Crystal, Space group, Case, Theory, Remark, Result
Mn₂CrCo₆Ge₃, C2/m, -, r²SCAN, -, DOS near E_F (about ±0.4 eV) 0.463 states/eV per atom; spin polarisation near the Fermi level 61.94 %; maximum atom-resolved spin moment 3.129 μ_B
Ti₂Pd₉Ge, P4/mmm, -, HSE, -, DOS near E_F (about ±0.4 eV) 0.183 states/eV per atom
Mg₁₅CdRh₈, Imm2, -, GGA-PBEsol, -, DOS near E_F (about ±0.4 eV) 0.450 states/eV per atom
InB5N4As2, Cm, "neutral B vacancy (site 1 of 5), 36-atom cell", GGA-PBEsol, -, DOS near E_F (about ±0.4 eV) 0.077 states/eV per atom
Y₂Ni₄CuAs₃, P4̄m2, -, LDA, -, DOS near E_F (about ±0.4 eV) 0.576 states/eV per atom
Pt2AuZn7, P3m1, "Co substituting for Pt (8-fold site), 1 in 6", r²SCAN, -, DOS near E_F (about ±0.4 eV) 0.345 states/eV per atom
ZrVCo4, F-43m, "neutral Co-on-V antisite, 24-atom cell", HSE12s, "doubtful: the cells may be in different spin or electronic states, so their differences needn't come from the stated change", DOS near E_F (about ±0.4 eV) 0.426 states/eV per atom; spin polarisation near the Fermi level 22.87 %; net spin magnetic moment per cell 35.84 μ_B; maximum atom-resolved spin moment 2.174 μ_B
MnCo₅Ni₂, P4/mmm, "v_{Ni} (q = 0) defect (next to 12 Co), periodic cell with 32 atoms", r²SCAN, -, DOS near E_F (about ±0.4 eV) 0.753 states/eV per atom; spin polarisation near the Fermi level -61.68 %; net spin magnetic moment per cell 56.64 μ_B; maximum atom-resolved spin moment 3.586 μ_B
BaMg₂Au₂, I4/mmm, "v_{Au} (q = 0) defect, periodic cell with 25 atoms", GGA-PBEsol, -, DOS near E_F (about ±0.4 eV) 0.524 states/eV per atom
Zr₄CO, Pnc2, "v_{Zr} (q = 0) defect (next to 2 C and 1 O), periodic cell with 24 atoms", GGA-PBEsol, -, DOS near E_F (about ±0.4 eV) 0.745 states/eV per atom
Zr₃GaSe, Cmcm, -, GGA-PBEsol, -, DOS near E_F (about ±0.4 eV) 0.709 states/eV per atom; shear modulus (VRH average) 33.76 GPa; modulus of elasticity (Hill average) 92.46 GPa; frequency of the highest optical mode at Γ in the computed cell 350.1 cm^-1; ν_H 0.369; longitudinal wave velocity of the polycrystalline aggregate 4.884 km/s
IrAg₂Zn₅, C2/m, "v_{Ag} (q = 0) defect, periodic cell with 32 atoms", HSEsol, -, DOS near E_F (about ±0.4 eV) 0.249 states/eV per atom
Ti₂Pt₃Pd₃, P6₃/mmc, "v_{Pt} (q = 0) defect, periodic cell with 48 atoms", HSE, -, DOS near E_F (about ±0.4 eV) 0.197 states/eV per atom
Ti₄GaGe₇, C2, "Al_{Ge} defect (site 1 of 5), on 1 of 28 sublattice sites", SOGGA, -, DOS near E_F (about ±0.4 eV) 0.309 states/eV per atom
MgScZnIn, F-43m, "Ag substituting for Mg, 1 in 8", r²SCAN, -, DOS near E_F (about ±0.4 eV) 0.343 states/eV per atom
CaCu₂O₃, Pmmn, -, TM, -, DOS near E_F (about ±0.4 eV) 0.280 states/eV per atom